Simulation summary

With HSE12+SOC, we obtain for the (100) VIr$_5$ surface (space group Cmmm, #65) (5.7 Å film) (remark: doubtful: it includes the strain energy of another functional's geometry) a surface energy of 3.66 J/m².
With MGGAC, we obtain for the (110) Ta$_4$Ru surface (space group I4/m, #87) (15.3 Å film) a density of states within about 0.2 eV of the Fermi level of 0.846 states/eV per atom.
Calculations on the (110) ScRhPtZn surface (space group F$\bar{4}$3m, #216) (8.8 Å film) with LDA yield a work function of 4.54 eV.
With PBEsol, we obtain for KBaHgSb (space group F$\bar{4}$3m, #216) an elastic constant C44 of 19.05 GPa, a Poisson's ratio (Hill average) of 0.242, a longitudinal speed of sound in a polycrystal of 2.800 km/s, a transverse speed of sound in a polycrystal of 1.633 km/s and an elastic Debye temperature of 166.3 K.
Calculations on BaAl$_4$O$_7$ (space group P6$_3$/m, #176) with r²SCAN-L yield an electron effective mass of 0.50 electron masses.
Calculations on the (100) BaSr$_3$Pd surface (space group I4mm, #107) (6.0 Å film) with BLYP yield a work function of 0.93 eV.
With r2SCAN, we obtain for the neutral Ba vacancy (20-fold site) in Ba$_3$Au$_2$In$_7$ (space group C2/m, #12) (36-atom cell) a density of states within about 0.4 eV of the Fermi level of 0.457 states/eV per atom.
Calculations on SnGe$_2$Si$_5$ (space group I$\bar{4}$2m, #121) with HSE06 yield a lattice constant a of 7.965 Å, a lattice constant b of 7.965 Å, a lattice constant c of 11.23 Å, a density of 3.771 g/cm³, a mean distance to the nearest neighbour of 2.395 Å and a mean distance from Sn to its 4 nearest neighbours of 2.563 Å.
Calculations on Pt-site Au in L12 Fe$_3$Pt (space group Pm$\bar{3}$m, #221) (1 in 8) with PBEsol yield a density of states within about 0.4 eV of the Fermi level of 1.200 states/eV per atom, a spin polarisation near the Fermi level of -29.89 %, a net spin moment of the cell of 64.62 μB and a largest spin moment on one atom of 2.646 μB.
Calculations on the (100) TiCo$_3$ surface (space group I4/mmm, #139) (7.1 Å film) with PBEsol yield a magnetic moment of 0.70 μB per atom.
Calculations on Ti4Zn2AlGa5 (space group Cm) with HSE06 yield a formation energy of -0.47 eV per atom.
Calculations on a neutral Hf vacancy (next to 3 C and 3 N) in HfZrCN (space group P3m1) (32-atom cell, from the pure elements) with PBEsol yield a formation energy of 7.06 eV.
Calculations on Sb-site Sn (site 2 of 2) in Y$_5$ScSb$_6$ (space group C2/m, #12) (1 in 18) with r2SCAN yield a density of states within about 0.4 eV of the Fermi level of 0.172 states/eV per atom.
With vdW-DF, we obtain for a neutral Sn interstitial in Sn3Pt2S10 (space group P-3m1) (45-atom cell, from the pure elements) (remark: doubtful: it includes the strain energy of another functional's geometry) a formation energy of 1.71 eV.
Calculations on a slab cut parallel to the (100) plane of Cu$_5$Zn$_2$Al (about 7 Å thick ({110} on the underlying tetragonal axes), with Ga for the outermost Al) with PBEsol yield a mean distance to the nearest neighbour of 2.497 Å, a height between the outermost atoms of 5.705 Å and a distance from a replaced site to the nearest atom of the rest of the film of 2.460 Å.
Calculations on Fe-site Mn in FeCo$_5$ (space group P$\bar{6}$2m, #189) (1 in 6) with PBEsol (remark: doubtful) yield a substitution energy of -0.23 eV.
Calculations on the neutral Ga vacancy (5-fold site) in Ba$_2$CuGa$_3$Al$_4$ (space group P$\bar{4}$m2, #115) (30-atom cell, from the pure elements) with r²SCAN+rVV10 yield a formation energy of 1.82 eV.
With HSE12s, we obtain for La$_2$Te$_5$ (space group P2$_1$/m, #11) a density of states within about 0.4 eV of the Fermi level of 0.189 states/eV per atom.
With HSE06, we obtain for the neutral Sn vacancy (site 1 of 3) in PbSn$_3$S$_4$ (space group Pm, #6) (32-atom cell, from the pure elements) (remark: doubtful: it includes the strain energy of another functional's geometry) a formation energy of 2.07 eV.
Calculations on the neutral Ta vacancy in TaGe$_2$ (space group P3$_1$12, #151) (27-atom cell, Ge-rich) with PBEsol yield a formation energy of 1.38 eV.
With r2SCAN, we obtain for Mg$_2$SeTe (space group R$\bar{3}$m, #166) a volume of 23.4 Å³ per atom.
Calculations on Ca2MoO5 (space group C2) with HSE06 yield a shortest distance between two atoms of 1.749 Å.
With r²SCAN+D3(BJ), we obtain for Se-site As (site 3 of 3) in Li$_2$Ta$_2$Se$_3$S (space group P3m1, #156) (1 in 12) a substitution energy of 1.19 eV.
With mBEEF, we obtain for the (001) NiV$_2$O$_6$ surface (space group C2/c, #15) (8.0 Å film) a magnetic moment of 0.22 μB per atom.
With MS0, we obtain for the (100) Ba$_2$AgSbO$_6$ surface (space group I4/m, #87) (8.4 Å film) an ionization energy of 5.68 eV.
With r²SCAN+rVV10, we obtain for the (001) AgBO$_2$ surface (space group C2/c, #15) (5.7 Å film) an ionization energy of 6.61 eV.
With PBEsol+DMFT, we obtain for Cu3Au-type VPt$_3$ a largest lasting moment of a d shell in the paramagnet of 1.308 μB and a largest instantaneous moment of a d shell of 2.195 μB.
Calculations on the (010) Cs$_2$Zn$_2$STe$_2$ surface (space group C2/m, #12) (11.0 Å film) with r2SCAN yield an electron affinity of 2.14 eV.
Calculations on Mg substituting for V in A15 V3Ir (space group Pm-3n) (1 in 24) with r2SCAN yield a lattice constant a of 4.766 Å, a mean distance from the doped site to its 14 nearest neighbours of 2.792 Å and a change in volume per atom of 0.636 %.
Calculations on Mg-site Cd in Mg$_2$Cu$_3$Ge (space group P6$_3$/mmc, #194) (1 in 12) with AM05 yield a density of states within about 0.4 eV of the Fermi level of 0.214 states/eV per atom.
Calculations on Au$_5$SnAs$_2$ (space group Immm, #71) with PBEsol yield a volume of 19.4 Å³ per atom.
With r2SCAN, we obtain for Ti$_2$NiZn$_5$ (space group I4/mmm, #139) a lowest optical phonon at the zone centre (negative if imaginary) of 120.5 cm⁻¹.